WSi₂ (C11b), (114)[11̄0] symmetric tilt GB, Al on Si site, one solute atom per 0.82 nm² by RPBE (remark: not checked against measurements) -> energy change on moving the solute from a substitutional site in bulk WSi₂ to the most stable segregation site 0.07 eV
B_Si substitutional defect at the coincidence-site interface of tetragonal-phase WSi₂(110) and N-terminated TiN(111), substituting for Si 1.5 Å from the interface plane, one solute atom per 0.71 nm², matched at 4:9 surface cells, rotated by 0.2°, TiN strained by 1.2% and 0.4% by r²SCAN (remark: not checked against measurements; an idealized interface, with no sites tried inside the TiN) -> energy of the segregated solute minus that of the solute on a substitutional site in bulk WSi₂ 0.07 eV